DFT results

r2SCAN+rVV10 gives bismuth magnesium oxide (Bi2Mg4O9) (P-3c1, No. 165) (partner: Ag(111)) an interfacial adhesion work W_adh with Ag(111) at the r²SCAN+rVV10 level of 1.69 J m⁻².
r2SCAN+rVV10 predicts that Ruddlesden-Popper barium orthostannate (I4/mmm, No. 139) (partner: Ag(111), face: (1 0 0)) has an interfacial adhesion work W_adh with Ag(111) at the r²SCAN+rVV10 level of 0.76 J m⁻², a W_ad/W_coh with Ag(111) (r²SCAN+rVV10) of 0.32 and a γ_int with Ag(111) (r²SCAN+rVV10) of 1.59 J m⁻².